Simulation summary

| formula | space group | functional | result |
|---|---|---|---|
| monoclinic AgMoO2F4 | P2/m, no. 10 | r2SCAN+U | largest atom-resolved magnetic moment 0.35 μ_B; volume magnetization μ_0M 0.00 T; energy of the lowest non-ferromagnetic order relative to the ferromagnetic state -26 meV per magnetic atom |
| rhombohedral RbGd3Cu2O6 | R-3m, no. 166 | PBE | largest atom-resolved magnetic moment 6.79 μ_B; volume magnetization μ_0M 0.00 T; energy of the lowest non-ferromagnetic order relative to the ferromagnetic state -7 meV per magnetic atom |
| SnI2F2 | P2/c | HSE06 | computed direct band gap 2.00 eV |
| cubic cesium tetrafluoroborate | F-43m, no. 216 | r2SCAN0 | computed band-gap energy 10.82 eV |
| tetragonal Ca2Mn2NiSb4 | P4mm, no. 99 | PBE | magnetic moment per atom 0.00 μB per atom |
| BiCu2F7 | C2/c | r2SCAN | mean atomic volume 15.4 Å³ per atom |
| Tl2Sr2CaCu2O8 | I4/mmm | r2SCAN | heat of formation -1.73 eV per atom |
| hexagonal DyPtIn | P-62m, no. 189 | PBE | modulus of elasticity in shear 31.6 GPa; modulus of elasticity 86 GPa |
| tetragonal URhPtGaSi | P4/nmm, no. 129 | r2SCAN | theoretical density 11.84 g/cc; energy relative to competing phases 106 meV per atom; cohesive energy per atom 5.65 eV per atom; density of states at the Fermi energy 0.60 per eV per atom |
| monoclinic BiPd6Te3 | C2/m, no. 12 | r2SCAN | B_0 112 GPa |
| orthorhombic Ra7Ba2Bi2S6 | Imm2, no. 44 | r2SCAN+rVV10 | magnetic moment per atom 0.00 μB per atom |
| hexagonal VCrGeC | P63mc, no. 186 | r2SCAN | B_0 165 GPa |